Calculated properties

- DyPdSn (space group Pnma): r2SCAN per-atom electron population of the occupied Dy(5d) states 2.0, occupied Dy 5d band center relative to the Fermi level -2.37 eV, per-atom electron population of the occupied Pd(4d) states 9.3, occupied Pd 4d band center relative to the Fermi level -3.37 eV, per-atom electron population of the occupied Sn(5s) states 1.3, occupied Sn 5s band center relative to the Fermi level -7.83 eV
- C6H14Mo2N2O8S4Zn (space group P21, #4): HSE06 calculated smallest direct band-gap energy Eg,dir 3.68 eV, calculated band gap with SOC 3.66 eV
- RbInSnF6 (space group P312, #149): r2SCAN formation energy -2.68 eV per atom
- Sc12NbC7 (space group R-3, #148): r2SCAN elastic constant C11 211 GPa, elastic constant C12 54.0 GPa, elastic constant C13 48.8 GPa, elastic constant C33 229 GPa, elastic constant C44 75.4 GPa, elastic constant C14 -3.1 GPa
- NbSeS (space group R3m, #160): r²SCAN+rVV10 hole eff. mass (ab plane) 2.2 m_0, hole eff. mass (c direction) 21 m_0
- La5Sn3I (space group P63/mcm): r2SCAN volume dependence of the magnetic moment, ∂ln m/∂ln V 0.27, bulk modulus B 50.8 GPa
- C10H11Cl5N2Re (space group P21/m, #11): r²SCAN+rVV10 zz component of the Re electric-field-gradient tensor in its principal axis system -4.33 ×10²¹ V/m², EFG asymmetry parameter η at the Re site 0.23, size of the Re NMR quadrupolar coupling CQ 203 MHz, highest pure quadrupole resonance frequency of rhenium 60.3 MHz
- ScInTeO6 (space group P-31c, #163): r2SCAN mean atomic volume 12.1 Å^3/atom
- Ta5Nb4Pd2 (space group C2/m, #12): r2SCAN unscreened Drude ħω_p 3.92 eV, minimum unscreened ħω_p over polarizations 3.26 eV, lowest plasmon energy ħω_pl 20.50 eV, plasmonic FOM (−Re ε/Im ε) at 633 nm 0.33, absorptance averaged over the solar spectrum in the opaque limit 33 %, visible light transmittance of a 10 nm film 17 %
- CoGaGe2 (space group Cmcm, #63): r2SCAN absorption cross section per particle volume (C_abs/V) for a small sphere immersed in water, 400 to 700 nm 7.5 μm²/μm³, absorption cross section per particle volume (C_abs/V) for a small sphere immersed in water, 700 to 1350 nm 3.1 μm²/μm³
- Eu6NpO12 (space group R-3): r²SCAN shifted to the HSE06 gap E_onset (direct absorption, α = 1/μm) 3.27 eV, calculated offset of the absorption onset above the band gap 0.05 eV, E_onset (direct absorption, α = 10/μm) 3.28 eV, direct contribution to the absorption coefficient at 589 nm 0.00 per μm, ideal solar conversion efficiency of a 0.5 micron thick PV cell without phonon-assisted absorption 2.4 %
- Ba2MnO4 (space group I4/mmm, #139): r²SCAN+U mean atomic volume 14.6 Å^3/atom
- Pb2MgBr6 (space group C2/m, #12): HSE06 calculated smallest direct band-gap energy Eg,dir 3.95 eV, calculated band gap with SOC 3.28 eV, calculated lowest direct bandgap including spin-orbit interaction 3.38 eV
- Ge2S5 (space group P-1): r²SCAN+rVV10 hydrostatic pressure coefficient of the energy gap -32.4 meV/GPa, calculated volume deformation potential of the band gap aV 0.37 eV, calculated aV (lowest direct gap) 0.28 eV, bulk modulus B 11.3 GPa
- Ba5Zn5In (space group P-6m2, #187): r2SCAN dNN(Zn–Zn) 2.55 angstrom, distance between the nearest barium and indium atoms 3.50 angstrom, distance between the nearest barium and zinc atoms 3.51 angstrom
- Zn5Ga12Al2 (space group C2/m, #12): r2SCAN distance between the nearest zinc and gallium atoms 2.41 angstrom, dNN(Ga–Ga) 2.57 angstrom, distance between the nearest gallium and aluminum atoms 2.60 angstrom
- Y3Zn2Ga (space group P-3m1, #164): r2SCAN shear elastic modulus 41.1 GPa, Young modulus 102 GPa, negative ratio of transverse to axial strain 0.25, volumetric mass density 5.69 g cm⁻³, bulk modulus B 67.3 GPa, universal elastic anisotropy index 0.64
- LiVMoO4Cl (space group P21/m): r²SCAN+U density-of-states mass of conduction electrons 5.8 m_0, Nc at 300 K 3.5e+20 cm⁻³, energy of the next same-spin conduction band above the lowest conduction band 0.00 eV, hole effective mass mp* 18 m_0, m*_DOS,h 14 m_0, effective density of states in the valence band at 300 K 1.3e+21 cm⁻³
- BaMg2(BO3)2 (space group P-1, #2): r2SCAN elastic constant C44 23.9 GPa, elastic constant C55 32.8 GPa, elastic constant C66 33.3 GPa, elastic constant C14 -8.3 GPa, elastic constant C15 33.2 GPa, elastic constant C16 -1.3 GPa
- Ca2NiRuSi2 (space group P-4m2, #115): r2SCAN wavelength at the reflectance minimum 430 nm, R at the reflectance dip 34 %
- Cr2Ni9Pd (space group P4/mmm, #123): r2SCAN density of states at the Fermi energy 1.01 per eV per atom
- C32H24N2O14Rh2 (space group P-1, #2): r²SCAN+rVV10 calculated bandgap energy 0.54 eV
- C2H8AgAsF6N2 (space group Pnma, #62): HSE06 calculated smallest direct band-gap energy Eg,dir 4.16 eV, calculated band gap with SOC 4.14 eV
- BiS (space group Pnma): r²SCAN+rVV10 formation energy -0.26 eV per atom
- C20H32O2Si4 (space group P-1, #2): r²SCAN+rVV10 formation energy -0.27 eV per atom
- Ni3(O2)4 (space group R-3, #148): r2SCAN average on-site plus induced spin moment μs per Ni 1.41 μB
- Ca2AlTaO6 (space group P4mm): r2SCAN density-of-states mass of conduction electrons 1.9 m_0, Nc at 300 K 6.4e+19 cm⁻³, energy of the next conduction band above the lowest one 0.00 eV, hole effective mass mp* 2.8 m_0, m*_DOS,h 7.3 m_0, effective density of states in the valence band at 300 K 4.9e+20 cm⁻³
- Li2CoF4 (space group C2/m, #12): r²SCAN+U average Bader charge of Li 0.92 e, average Bader charge of Co 1.52 e, average Bader charge of F -0.84 e
- Cs2TlAcCl6 (space group P21/c, #14): r²SCAN+rVV10 per-atom electron population of the occupied Cs(5p) states 6.0, normalized first moment of the occupied Cs 5p projected density of states about the VBM -6.60 eV, per-atom electron population of the occupied Tl(6s) states 1.9, normalized first moment of the occupied Tl 6s projected density of states about the VBM -2.76 eV, per-atom electron population of the occupied Tl(6p) states 0.7, per-atom electron population of the occupied Ac(6d) states 1.6
- RuPdZnAl (space group F-43m): r2SCAN per-atom electron population of the occupied Al(3p) states 2.3, occupied Al 3p band center relative to the Fermi level -3.82 eV
- MoFePt2 (space group I4/mmm, #139): r2SCAN molybdenum 4d density of states at the Fermi energy per eV per molybdenum atom 0.86, iron 3d density of states at the Fermi energy per eV per iron atom 0.58, platinum 5d density of states at the Fermi energy per eV per platinum atom 0.31
- CH7N3O4S (space group P21/c, #14): r²SCAN+rVV10 effective mass of electrons at an angle of 3° to the crystallographic a axis 1.9 m_0, me* along b 3.1 m_0, effective electron mass at 3° to the ab-plane normal 6.3 m_0